Simulation summary

Formula; System; Functional; Remark; Result
aqueous oxidation of the Si-Si bond of SiH(NH2)2-SiH3 (a cluster model of silicon-rich nitride) by peracetic acid; explicit solvation by 3 extra waters, 1 molar etchant, oxidation in more than one elementary step; ωB97M-V/SMD//B3LYP-D4; "this method missed its lab check; the change with temperature is unreliable"; "free energy of activation ΔG_act (80 °C, max. rise from reactants or any prior minimum) 43.5 kJ mol⁻¹; log10 of the Eyring rate constant per bond (s⁻¹) at 80 °C and 1 M etchant 6.4"
edge-site SiF2-Si bond of a Si10 cluster model of H-terminated Si(100), oxidized in water by a H2O2 + HF mixture; 3 extra explicit H2O, preassociated etchant at 1 mol/L, multistep oxidation; ωB97M-V/SMD//B3LYP-D4; "this method missed its lab check; the change with temperature is unreliable"; "free energy of activation ΔG_act (80 °C, max. rise from reactants or any prior minimum) 69.9 kJ mol⁻¹; lg(k/s⁻¹) per bond from Eyring theory at 80 °C and c(preassociated etchant) = 1 mol/L 2.5"
the aqueous cleavage of the In-O bond of In(OH)2(H2O)-OIn(OH)2(H2O) (a cluster model of In2O3) by H2SO4; 3 further explicit waters, etchant at 1 mol/L, its parts already together, a path on which the metal first binds the new group; ωB97M-V/SMD//B3LYP-D4; "this method missed its lab check; the change with temperature is unreliable; the metal has fewer neighbors than in many solids, so may react far more easily than its film; the metal may hold too few waters; ωB97M-V's barriers on metals are below measured ones; forms with a further bridge, which can be much lower, were left out"; "free energy of activation ΔG_act (80 °C, max. rise from reactants or any prior minimum) 53.2 kJ mol⁻¹; lg(k/s⁻¹) per bond from Eyring theory at 80 °C and c(preassociated etchant) = 1 mol/L 5.0; free energy of activation ΔG_act (160 °C, max. rise from reactants or any prior minimum) 53.7 kJ mol⁻¹; lg(k/s⁻¹) per bond from Eyring theory at 160 °C and c(preassociated etchant) = 1 mol/L 6.5"
the aqueous cleavage of the Ti-O bond of Ti(OH)F2-OTi(OH)3 (a cluster model of TiO2) by H3PO4; 3 further explicit waters, etchant at 1 mol/L, a path on which the metal first binds the new group; ωB97M-V/SMD//B3LYP-D4; "this method missed its lab check; the change with temperature is unreliable; the metal has fewer neighbors than in many solids, so may react far more easily than its film; the metal may hold too few waters; ωB97M-V's barriers on metals are below measured ones; forms with a further bridge, which can be much lower, were left out"; "free energy of activation ΔG_act (80 °C, max. rise from reactants or any prior minimum) 56.1 kJ mol⁻¹; log10 of the Eyring rate constant per bond (s⁻¹) at 80 °C and 1 M etchant 4.6; free energy of activation ΔG_act (160 °C, max. rise from reactants or any prior minimum) 57.2 kJ mol⁻¹; log10 of the Eyring rate constant per bond (s⁻¹) at 160 °C and 1 M etchant 6.1"